amorphous InGaZnO4 quenched at 270 K/ps, O atom (bonded to 3 In and 1 Zn; 2.78 Å from the defect) at interstitial H (charge +1; as a hydroxyl; nearest metals In at 2.5 Å, Zn at 2.5 Å, Zn at 2.7 Å, Zn at 2.7 Å and In at 2.7 Å)
functional: r2SCAN
remark: not checked against measurements; a learned potential made the glass; without the cell's charged background, about 0.2 eV higher per unit of positive charge; with the core hole its sign may differ
initial-state ΔBE(O 1s) vs. the O mean in the defect-free film: -0.07 eV
ΔEB(O 1s, initial state) with respect to the same site in the defect-free cell: 0.20 eV